PBEsol gives Ba2SrTi3O9 (space group Amm2) (+1.6% biaxial strain in the (001) plane, other dimensions held) an electron effective mass of 0.72 m_0.
PBE+D3(BJ) gives ordered Al0.5Ga0.5As0.5P0.5 (space group Pmm2) (+2.4% biaxial strain in the (010) plane) an electron effective mass of 0.19 m_0.